Calculated properties

Crystal & System & Functional & Remark & Result \\
\hline
monoclinic gallium(III) oxide & Ir$_{\mathrm{Ga}}$, octahedral Ga site, neutral charge state & r2SCAN meta-GGA & - & smallest eigenvalue of the on-site force-constant matrix of Ir 33.1 eV/Å²; on-site IFC of Ir (intermediate axis) 41.5 eV/Å²; on-site IFC of Ir (stiffest axis) 43.6 eV/Å² \\
tetragonal STO & Os$_{\mathrm{Ti}}$, net magnetization 3 μB (q = +1), 2 μB (q = 0) & r2SCAN meta-GGA & depends on the cell's size; may include a distortion of the host itself; such values missed their lab check & PL band width W(0 K) for hole capture by the 0 state 0.47 eV \\
reaction SiH3SiH2* → SiH3* + SiH2* on Ni-terminated δ-Ni2Si(100) (axes b < a < c) precovered with 13.4 Si per nm² & slab cell with a surface area of 1.05 nm² & harmonic transition-state theory on rev-vdW-DF2 & this method missed its lab check on clean surfaces' barriers; the surface itself rearranges & log10 k$_{f}$(200 °C) in s⁻¹ -2.6; log10 k$_{f}$(300 °C) in s⁻¹ 0.1; log10 k$_{f}$(400 °C) in s⁻¹ 1.9; log10 of the reverse reaction rate per site in s⁻¹ at unit coverages and 300 °C -2.8 \\
gas-phase dissociative ionization e⁻ + PMe2(SiMe3) → PMe2 + SiMe3⁺ + 2 e⁻ & - & r2SCAN-D4//ωB97X-D3(BJ) & not checked against measurements & minimum energy thermochemically required for the reaction at 0 K 9.11 eV \\